Formula  Theory  Result
substitutional Zr atom in the top layer of Ru(0001)  rev-vdW-DF2  height of Zr relative to the top atomic plane of the clean surface 0.41 Å; off-centre displacement of the zirconium atom 0.41 Å; Zr–Ru nearest-neighbour distance 2.79 Å; q_Bader(Zr) 1.36 e; maximum host-atom displacement 0.06 Å
substitutional Zr at a top-layer Al site of the Al-terminated θ-CuAl2(001) surface  rev-vdW-DF2  height of Zr relative to the top atomic plane of the clean surface 0.04 Å; off-centre displacement of the zirconium atom 0.73 Å; Zr–Cu nearest-neighbour distance 2.79 Å; Zr–Al nearest-neighbour distance 2.81 Å; q_Bader(Zr) 0.92 e; maximum host-atom displacement 1.05 Å